Task: estimate the r2SCAN result for orthorhombic AsCoSc₂ (Amm2, #38).
Answer: electronic DOS in a window of about ±0.4 eV centered on the Fermi energy 0.686 states/eV per atom, polycrystalline shear modulus in the Voigt-Reuss-Hill approximation 58.27 GPa, Young's modulus (Voigt–Reuss–Hill average) 148.9 GPa, Poisson's ratio (Hill) 0.277, longitudinal sound velocity v_l (polycrystalline) 5.938 km/s and speed of sound (shear waves, polycrystal) 3.296 km/s